Computed values

Mg2Rb2H4ClF in I4/mmm, tetragonal; r2SCAN+SOC; energy of formation -1.11 eV/atom
Al3Cd2Sr in P6/mmm, hexagonal; BEEF-vdW; volume 23.3 Å³/atom
Ti2Ge in P-62m; DFT (PBEsol); energy of formation -0.69 eV/atom
TiZrTa2N4 in P3m1, trigonal; PET-OMAD-S (machine-learned potential); bulk modulus 276 GPa
LiICl2 in P63/mmc, hexagonal; PBEsol+D3(BJ); mean electron mass 0.48 m_e
CuAgY2 in P4/mmm, tetragonal; DFT-LDA; density of states within about 0.2 eV of the Fermi level 0.624 states/eV per atom; mean Fermi velocity 5.334 10⁵ m/s
BaPbSe2 in P63/mmc; HSE12+SOC (remark: without LO-TO splitting); top optical phonon 171 cm-1
AlGa3As4 in Pmm2, orthorhombic; PET-MAD-S 1.6 (machine-learned potential); volume 22.8 Å³/atom
Ga4Al4TeSe7 in P3m1, -1% uniaxial strain along [11-20]; r2SCAN+D3(BJ); lowest optical phonon at the zone centre (negative if imaginary) 12.80 cm⁻¹
CoRu4Mo in R3, rhombohedral, -0.8% (0001) biaxial strain; r2SCAN meta-GGA; volume 13.2 Å³/atom
BiYO2F2 in P-4m2, tetragonal; r2SCAN meta-GGA; median energy of the optical transitions 7.502 eV
Al3La2Ge in Pmm2, orthorhombic; DFT (PBEsol) (remark: doubtful); density of states within about 0.2 eV of the Fermi level 0.390 states/eV per atom
Hg2Te2Se3S in Cm, monoclinic, ε_biax = +1.5% in the (001) plane, all other strains zero; r2SCAN+D3(BJ); calculated band gap 0.53 eV
ZnCdP4 in Pc; DFT-LDA; mean electron mass 0.54 m_e
Y4Ge2N in I4/mmm, tetragonal; DFT (PBEsol); energy of formation -1.08 eV/atom
In5P4Sb in Imm2, orthorhombic, ε_biax = -3.6% in the (100) plane, all other strains zero; GFN1-xTB (tight binding); lowest optical phonon at the zone centre (negative if imaginary) -44.84 cm⁻¹